Computed values

| crystal | case | method | remark | shortest intracluster Ni–Ni distance [Å] | distance to the nearest surface Te atom [Å] | net Bader charge of the cluster [e] | cluster-projected net spin moment, Hirshfeld scheme [Bohr magnetons] | E_adh (vs. isolated cluster at its as-adsorbed geometry, positive if bound) [eV] |
|---|---|---|---|---|---|---|---|---|
| nickel cluster (n = 5) on a monolayer MoTe2 support | energetically best mounded or standing shape | r2SCAN+rVV10 | an atom lies within the surface | 2.28 | 2.38 | -0.38 | 0.4 | 7.38 |